## Rh deposition on a Rh(211) substrate by thermal ALD with sequential exposures to Rh(C5H5)(1,3-C4H6) and H₂, doses: 10 Pa for 2 s then 100 Pa for 10 s, with 5 s purges
a mean-field microkinetic model on r²SCAN+rVV10//rev-vdW-DF2 (worse than guessing on published processes) results
remark: this model missed its lab check; every site acts as a step edge in the model; the precursor already loosens a ligand as it lands; the model has no sink for the precursor's carbon, so any that stays limits growth; the slab's lower magnetic state isn't used; self-limited growth
net Rh growth per cycle at 300 °C: 1.2 atoms/nm²
net Rh growth per cycle at 400 °C: 2.1 atoms/nm²

## thermal ALD of RhSi on Si-terminated MnP-type RhSi(011) (b < a < c) using RhCl₃ followed by SiH₃Cl, doses: 10 Pa for 2 s then 100 Pa for 10 s, with 5 s purges
a mean-field microkinetic model on optB88-vdW//rev-vdW-DF2 (worse than guessing on published processes) results
remark: this model missed its lab check; growth from the precursor alone may be false; some by-products' volatility is assumed; saturation is unsure, as dense layers rebuild the surface; self-limited growth
net Rh growth per cycle at 100 °C: 2.9 atoms/nm²
net Si growth per cycle at 100 °C: 3.1 atoms/nm²